DFT results

crystal	space group	case	functional	remark	calculated smallest direct gap [eV]
La₃Ti₂N₃O₄	I4̄m2	-3% (001) biaxial strain	PBE0	-	3.213
PbTiO3	R3m	-	PBE0	doubtful: the step to a band edge, which was taken from another method's bands, may not hold here	4.220